DFT results

| Formula | Symmetry | Method | Remark | Result |
|---|---|---|---|---|
| Rb2TiWN4 | I-4 | MACE-MPA-0 (machine-learned potential) | doubtful: the cell is unstable against strain in DFT | Voigt–Reuss–Hill shear modulus 9.19 GPa; Young's modulus (Voigt–Reuss–Hill average) 26.13 GPa; C11 94.76 GPa; C12 23.47 GPa; C13 48.40 GPa; C33 68.93 GPa |
| AlSe2 | P1 | r²SCAN | - | Voigt–Reuss–Hill shear modulus 16.53 GPa; Young's modulus (Voigt–Reuss–Hill average) 40.01 GPa; ν_VRH 0.210; longitudinal sound speed in the polycrystalline material 3.365 km/s; transverse acoustic velocity vT in polycrystalline form 2.038 km/s |